Hf2ZrNi2Si3 (space group C2/m, monoclinic)
functional: DFT (PBEsol)
ΔEf: -0.96 eV per atom

ordered PbS0.2Se0.8(001) surface (space group I4/m, tetragonal), 12.1 Å film
functional: DFT (PBEsol)
theoretical band-gap energy: 0.94 eV

ordered Sc0.1Ga0.1Al0.8N (space group C2/m, monoclinic)
functional: PET-OMat-S (machine-learned potential)
polycrystalline shear modulus in the Voigt-Reuss-Hill approximation: 174.8 GPa
Hill-averaged Young's modulus: 423.1 GPa
maximum zone-centre vibrational frequency of the computational cell: 773.0 1/cm
alloy formation enthalpy from the Immm parent compounds GaAl4N5 and ScAl4N5: -5.841 meV/atom
Poisson's ratio (Voigt–Reuss–Hill average): 0.210
speed of sound (longitudinal, polycrystalline): 10.41 km s⁻¹

ZrTiPd (space group P4/nmm, tetragonal)
functional: DFT (PBEsol)
theoretical band-gap energy: 0.00 eV

La6CSb2 (space group Fm-3m), (111) surface, 5.8 Å film
functional: r2SCAN meta-GGA
WF: 2.76 eV

YbOs2 (space group P63/mmc)
functional: HSE06 hybrid DFT
average DOS within approximately ±0.4 eV of the Fermi level: 0.910 states/eV per atom

MoOBrCl3 (space group P1, triclinic)
functional: DFT-LDA
remark: doubtful: it includes the strain energy of another functional's geometry
ΔEf: -1.41 eV per atom

Ti4N (space group Cmmm)
functional: r2SCAN meta-GGA
lattice parameter a: 6.928 Å
unit-cell parameter b: 6.974 Å
c lattice constant: 3.017 Å